Calculated properties

Within rev-vdW-DF2, W((CH3)3CN)2(N(CH3)2) adsorbed on Si-terminated tetragonal WSi2(112) (remark: this method missed its lab check) is found to have an E_f (vs. W(s), CH4(g), NH3(g), H2(g)) of 5.26 eV. Within r2SCAN with HSE06 band edges, C on Ge's site in alpha-quartz GeO2 in P3121 (in the growth that favours it most, with chemical potentials relative to the elements of -1.89 eV for C and -3.08 eV for Ge) (remark: not checked against measurements) is found to have a defect formation energy at the valence band maximum (q = 0) of 1.92 eV, a defect formation energy at the valence band maximum (q = -2) of 13.84 eV and an E_form (EF at midgap) of 1.92 eV. substitutional N on the O site in amorphous In-Zn-O (In:Zn = 1:3) (O site with Zn nearest neighbors at 1.92, 1.96, 1.99 and 2.02 Å before doping, EC − EF = 0, energies referred to ½N2 and ½O2) was studied in HISS (remark: a learned potential made the glass; not checked against measurements, and a related check on crystals missed; a single hole may be bound too weakly; one site in one model), where its E_form, charge state 0 equals 4.86 eV. Within DFT (r2SCAN), an In atom (bonded to 5 O; 3.86 Å from the defect) at an O vacancy (charge 0; the missing O was bonded to 1 In, 1 Ga and 1 Zn; nearest metals Zn at 1.6 Å, Ga at 1.9 Å, In at 1.9 Å, Ga at 2.6 Å and Ga at 3.0 Å) in amorphous InGaZnO4 (a-InGaZnO4) (remark: not checked against measurements; a learned potential made the glass; with the core hole its sign may differ) is found to have an In 1s binding energy shift without final-state effects, relative to the In average in the defect-free film of -0.29 eV and an initial-state In 1s core-level binding energy shift relative to the same atom in the defect-free structure of -0.06 eV. Sb substituting for Ga (SbGa) in alpha-Ga2O3 in R-3c (direction-averaged, q = +2, n_def = 1e20 cm⁻³, carrier-phonon scattering not included) was studied in HSE06 (partly with r2SCAN force constants) + T-matrix and Boltzmann transport (remark: the same calculation in r2SCAN missed its lab check on dopants that give free carriers), where its κ_lat at room temperature with the defects modeled as pure mass disorder equals 14.1 W/mK. Within DFT-LDA, the P21/c monoclinic phase of Hf0.5Zr0.5O2 with Sc dopants at 6.25% of cation sites and charge-neutralizing O vacancies at 1.56% of sites (0% biaxial strain relative to the polar phase's (111) plane, lowest-energy orientation for this phase, one Hf15Zr15Sc2O63 SQS cell) (remark: not checked against measurements; the monoclinic phase is strongly distorted) is found to have a tr(ε^S)/3 (static, relative) of 23.9, a static permittivity normal to the film at fixed strain, with its long axis at about 55° to the film's normal, its twofold axis at about 55° to the film's normal and the normal within its acute angle of 22.2, a mean electronic dielectric constant of 5.10, a lowest principal static κ at fixed strain of 17.0, a second-largest principal static permittivity at constant strain of 22.9 and a largest principal static dielectric constant at fixed strain of 31.8. a two-atom system of uncharged Cl and Rh in free space (CM-frame energies, classical scattering off the repulsive wall of the lowest electronic state found) was studied in scalar-relativistic r2SCAN (remark: not checked against measurements), where its elastic momentum-transfer cross section Qm at 100 eV equals 3.69 Å², its elastic momentum-transfer cross section Qm at 300 eV equals 2.35 Å², its elastic momentum-transfer cross section Qm at 1000 eV equals 1.25 Å² and its elastic momentum-transfer cross section Qm at 3000 eV equals 0.609 Å². the gas-phase ion-pair formation e⁻ + Rh(Me-amd) → Rh⁺ + Me-amd⁻ + e⁻ (Me-amd: N,N'-dimethylacetamidinato) was studied in B2GP-PLYP-D3(BJ)//ωB97X-D3(BJ) (remark: not checked against measurements; a ground state's spin is unsure; spin-contaminated; an atom's spin-orbit lowering may be too small), where its 0 K thermochemical threshold energy equals 8.60 eV. Within r2SCAN+rVV10, one Pd atom on a free-standing graphene membrane with an O-substituted one-ring nanopore (6 C atoms missing, 6 rim atoms replaced by O) (initial adsorption site, periodic layer of 66 atoms per supercell) is found to have a WF, atom side of 3.79 eV. Within ωB97M-V/C-PCM//B3LYP-D4, the aqueous cleavage of the In-Sb bond of In(OH)2(H2O)-SbH2 (a cluster model of InSb) by H3PO4 (3 further explicit waters, etchant at 1 mol/L, a path on which the metal first binds the new group) (remark: this method missed its lab check; the change with temperature is unreliable; the metal has fewer neighbors than in many solids, so may react far more easily than its film; the metal may hold too few waters; ωB97M-V's barriers on metals are below measured ones) is found to have a base-10 logarithm of the per-bond Eyring rate in s⁻¹ at 80 °C and an etchant concentration of 1 mol L⁻¹ of -7.8 and a base-10 logarithm of the per-bond Eyring rate in s⁻¹ at 160 °C and an etchant concentration of 1 mol L⁻¹ of -3.9. Within r2SCAN-D4//ωB97X-D3(BJ), dissociative electron capture by gaseous SiF(OH)2 to give Si(OH)2 + F⁻ (remark: not checked against measurements) is found to have a 0 K thermochemical threshold energy of 1.53 eV. Within scalar-relativistic ωB97M-V, a two-atom system of uncharged Si and Cu in free space (CM-frame energies, classical scattering off the repulsive wall of the lowest electronic state found) (remark: not checked against measurements) is found to have an elastic momentum-transfer cross section Qm at 100 eV of 2.85 Å², an elastic momentum-transfer cross section Qm at 300 eV of 1.75 Å², an elastic momentum-transfer cross section Qm at 1000 eV of 0.879 Å² and an elastic momentum-transfer cross section Qm at 3000 eV of 0.408 Å². Cu substituting for Zn (CuZn) in zincite (ZnO) (charge +1, spin 1, about C1 symmetry, nucleus: Zn with 4 O at 1.95 to 2.04 Å, 3.27 Å from the atom with the most spin) was studied in PBEsol on HSE06 geometries, where its ⁶⁷Zn quadrupolar coupling constant CQ equals 9.75 MHz and its Voronoi spin population of the atom equals 0.010 electrons. Within DFT (r2SCAN), N-decorated O vacancy near the interface of amorphous HfO2 on amorphous In2O3 (1.0 Å into the a-HfO2 from interface 1) (remark: one site in one model; a metastable level in HSE06; includes a wider rearrangement of the stack; the same calculation in HSE06 missed its lab check) is found to have a (+4/+3) charge transition level above the a-In2O3 VBM of 1.11 eV and a (+3/+2) charge transition level above the a-In2O3 VBM of 0.91 eV. An O atom (bonded to 1 Ga and 3 Zn; 2.73 Å from the defect) at interstitial H (charge -1; as H on metal; nearest metals Zn at 1.5 Å, In at 2.0 Å, In at 3.3 Å, Zn at 3.6 Å and In at 3.7 Å) in amorphous phase of In-Ga-Zn-O with 1:1:2 cation stoichiometry was studied in LAK on r2SCAN geometries (remark: such values missed their lab check; a learned potential made the glass; usually not the lowest form at this charge; includes a lasting rearrangement of the glass), where its ¹⁷O quadrupole coupling constant (C_Q) equals 3.16 MHz. Within r2SCAN-D4//ωB97X-D3(BJ), the gas-phase dissociative electron attachment e⁻ + SiCl3(SH) → SiCl2(SH) + Cl⁻ (remark: not checked against measurements) is found to have a 0 K thermochemical threshold energy of 0.92 eV. Within r2SCAN+rVV10, polar orthorhombic (Pca21) Hf0.5Zr0.5O2 with Ba on 3.12% of the cation sites and compensating vacancies on 1.56% of the O sites ((111) film at +1% biaxial strain, one quasi-random Zr16Hf15BaO63 cell) is found to have an average QTAIM atomic charge of Ba of 1.53 e, an average QTAIM atomic charge of Hf of 2.73 e, an average QTAIM atomic charge of Zr of 2.68 e and an average QTAIM atomic charge of O of -1.36 e. O migration by the interstitial mechanism in Ni in Fm-3m (ferromagnetic, at the highest saddle for diffusion in three dimensions, O next to 4 Ni) was studied in RPBE, where its shortest O-Ni interatomic distance equals 1.80 angstrom, its distance from O to the nearest ideal Ni lattice site equals 1.47 angstrom and its O jump distance equals 1.09 angstrom. a two-atom system of uncharged V and Bi in free space (most stable electronic state found) was studied in scalar-relativistic r2SCAN, where its highest occupied one-electron energy level at an internuclear separation of 1.3 Å equals -4.07 eV, its highest occupied one-electron energy level at an internuclear separation of 1.4 Å equals -3.66 eV, its highest occupied one-electron energy level at an internuclear separation of 1.5 Å equals -4.06 eV, its highest occupied one-electron energy level at an internuclear separation of 1.6 Å equals -4.34 eV, its highest occupied one-electron energy level at an internuclear separation of 1.8 Å equals -3.91 eV and its highest occupied one-electron energy level at an internuclear separation of 2 Å equals -4.67 eV. Within HSE06 on r2SCAN geometries, an O atom (bonded to 3 In; 3.21 Å from the defect) at an O vacancy holding one H (charge +1; as H on metal; the missing O was bonded to 2 In and 1 Ga; nearest metals Ga at 2.0 Å, In at 2.4 Å, In at 2.7 Å, In at 3.1 Å and In at 3.3 Å) in amorphous phase of In-Ga-Zn-O with 10:1:1 cation stoichiometry (remark: such values missed their lab check; a learned potential made the glass) is found to have a ¹⁷O quadrupole coupling constant (C_Q) of 3.93 MHz. Within HSE06 ΔSCF on r2SCAN geometries, an O atom (neighbours Ga at 1.83 Å (which has 4 O), In at 2.10 Å (6 O), In at 2.20 Å (6 O)) in amorphous phase of In-Ga-Zn-O with 3:2:1 cation stoichiometry (sample 2, generated by quenching, no defect introduced) (remark: not checked against measurements; a learned potential made the glass) is found to have an O 1s core-level binding energy shift relative to the O average in the defect-free film of -0.31 eV. A Ga atom (neighbours O at 1.84, 1.89, 2.03 and 2.13 Å; H at 1.62 Å; nearest metal Zn at 2.83 Å; 1.62 Å from the defect) at an O vacancy holding one H (charge +1; as H on metal; the missing O was bonded to 3 Ga and 1 Zn; nearest metals Ga at 1.8 Å, Ga at 2.2 Å, Ga at 2.3 Å, Zn at 2.3 Å and Ga at 2.9 Å) in amorphous phase of In-Ga-Zn-O with 1:3:2 cation stoichiometry was studied in DFT (r2SCAN) (remark: such values missed their lab check; a learned potential made the glass; the sign means little, as η is near 1), where its C_Q(⁷¹Ga) equals 20.9 MHz and its electric field gradient asymmetry parameter equals 0.94. Within DFT-LDA, polar orthorhombic ZrO2 (space group 29) with a cation-site Ce fraction of 6.25% (uniform switching through the tetragonal structure, (111) film, ε_biax = -1%, one quasirandom Zr30Ce2O64 cell) (remark: not checked against measurements) is found to have an energy barrier for polarization reversal of 30.8 meV per formula unit, an energy offset of the reversed-polarization state from the starting state, without dopant migration of 5.2 meV per formula unit and a half of the polarisation reversal 2P_s along the c-axis of 55.2 μC cm⁻². a supported Cu_3 cluster on bare GaN(10-10) (lowest-energy isomer identified, without surface reaction) was studied in rev-vdW-DF2 (remark: the same calculation in r2SCAN+rVV10 missed its lab check), where its Eb/n relative to isolated adatoms (positive = attractive) equals 0.53 eV, its energy cost of splitting off one atom as an isolated adatom equals 0.79 eV, its E_form per atom (vs. bulk metal) equals 0.88 eV and its per-atom atomisation energy of the adsorbed cluster into gas-phase atoms, leaving the clean slab equals 2.72 eV. Within ωB97M-V//PBE0-D3(BJ), the gas-phase reaction BH2I → BH2 + I (remark: not checked against measurements) is found to have a DH_298 (bond dissociation enthalpy) of 355.2 kJ/mol, a G(products) − G(reactants) at 298 K and 1 bar of 319 kJ/mol, a G(products) − G(reactants) at 500 K and 1 bar of 294 kJ/mol and a G(products) − G(reactants) at 700 K and 1 bar of 269 kJ/mol. Within rev-vdW-DF2, the elementary step C2H2_ad → 2 CH_ad on Ir(111) with a B precoverage of 23.3 × 10¹⁴ atoms/cm² (in-plane cell area 1.03 nm²) (remark: this method missed its lab check on clean surfaces' barriers; the surface itself rearranges; the layer rearranges into a higher form than its reference, and a lower one may exist; the saddle has no imaginary mode on a rigid slab; the search may have missed a lower arrangement of the layer) is found to have an activation energy from the adsorbed reactant of 1.39 eV. Ti at the (11-23)[1-100] symmetric tilt grain boundary of hcp Ru (1 solute atom per 0.83 nm²) was studied in DFT (r2SCAN) (remark: not checked against measurements; the host has moments that may be an artifact), where its E_seg^FS (substitutional site in bulk Ru → most stable site on either fracture surface, negative = bound) equals -0.75 eV. A Ga atom (neighbours O at 1.83, 1.86, 1.88 and 1.92 Å; nearest metal Ga at 2.75 Å; 1.89 Å from the defect) at an O vacancy (charge +1; the missing O was bonded to 2 Ga and 1 Zn; nearest metals Ga at 1.7 Å, Ga at 1.9 Å, Zn at 2.6 Å, Zn at 2.8 Å and Ga at 3.3 Å) in amorphous Ga-Zn mixed oxide with a molar Ga-to-Zn ratio of 1:1 was studied in DFT (r2SCAN) (remark: a learned potential made the glass; it may ionize in a larger cell; this form is never the stable one in HSE06), where its s-channel spin population in the atom's projector augmented-wave sphere equals 0.012 electrons, its p component of the local spin magnetization in the PAW sphere equals 0.009 electrons and its d component of the site-projected spin magnetisation (PAW sphere) equals 0.006 electrons. Within r2SCAN+rVV10, layered hexagonal Al0.83Sc0.17N doped with 16.7 cat% Y, held flat (zero pressure, one Al32Sc8Y8N48 SQS) is found to have a volume per cation of 23.08 Å³ and a ratio of the c to the a lattice parameter of 1.273. the asymmetric 41.0° grain boundary (1 -11 7)/(3 -3 1) (Σ57) in fcc Cu was studied in RPBE (remark: not checked against measurements; a lower structure may exist), where its grain boundary energy (γgb) equals 0.8 J m⁻². gaseous AsH(OH)⁻ (singlet, anion of: hydrido(hydroxo)arsenic) was studied in ωB97X-D3(BJ), where its distance between the central As atom and a coordinating H atom equals 1.545 angstrom, its R_As–O equals 1.893 angstrom and its θ(H–As–O) equals 96 degrees. Within transition-state theory on r2SCAN+rVV10, the reaction PH3(g) → PH2* + H* (dissociative adsorption; PH2 goes to the Si atom and H to the Ge atom) at two bonded surface atoms (bare Si and bare Ge) on H/Si(110) surface, H-covered everywhere but the reaction site (A = 1.25 nm² per surface cell) (remark: this method missed its lab check on barriers) is found to have a log10 k_ads→TS (k in s⁻¹) at 800 °C of 9.7 and a log10 k_ads→TS (k in s⁻¹) at 1000 °C of 10.2.